6H-SiC in P63mc, +2.4% biaxial strain in the (0001) plane / r2SCAN meta-GGA / strain-induced change in total energy 21.78 meV per atom / average in-plane normal stress (+ tensile, − compressive) 13.51 GPa
Hf2CrN3 in Immm, #71, -1.5% isotropic strain within the (001) plane / MACE-MPA-0 (machine-learned potential) / strain-induced change in total energy 5.881 meV per atom / average in-plane normal stress (+ tensile, − compressive) -5.931 GPa
Mg4STe3 in Cm, -2% biaxial strain in the (001) plane / DFT-LDA / strain-induced change in total energy 3.672 meV per atom / average in-plane normal stress (+ tensile, − compressive) -0.989 GPa
MgZn4Se5 in I-4m2, #119, -4.5% isotropic strain within the (001) plane / PET-MAD-S 1.6 (machine-learned potential) / strain-induced change in total energy 24.16 meV per atom / average in-plane normal stress (+ tensile, − compressive) -3.843 GPa
W2AuPd3 in Pmm2, #25, +2.4% axial strain in the [001] direction / CHGNet 0.3.0 (machine-learned potential) / strain-induced change in total energy 1.598 meV per atom / σ (uniaxial, tension positive) 1.305 GPa
Hf3S3Se2Te in P3m1, #156, +2.25% isotropic strain within the (0001) plane / r2SCAN+D3(BJ)-ATM / strain-induced change in total energy 10.90 meV per atom / average in-plane normal stress (+ tensile, − compressive) 3.020 GPa
orthorhombic ZnGeN2 in Pna21, +2% uniaxial strain along [100], other dimensions held / PET-MAD-S 1.6 (machine-learned potential) / strain-induced change in total energy 4.542 meV per atom / σ (uniaxial, tension positive) 6.326 GPa
LiSO3F in C2/m, #12, ε_biax = +1.5% in the (001) plane, all other strains zero / CHGNet 0.3.0+D3(BJ) (machine-learned potential) / strain-induced change in total energy 0.875 meV per atom / average in-plane normal stress (+ tensile, − compressive) 0.776 GPa